Simulation summary

We ran r2SCAN with HSE06 band edges on a Ni_{i} center in zinc-blende ZnSe (F-43m) (remark: a lower state may be missing; a further charge may be stable) and found that its highest stable charge state is 2 e and its lowest thermodynamically stable charge state is 0.00 e.

We ran r2SCAN with HSE06 band edges on interstitial Pd in rutile SnO2 (P42/mnm) (remark: a further charge may be stable; a lower state may be missing) and found that its highest stable charge state is 4 e and its lowest thermodynamically stable charge state is 0.00 e.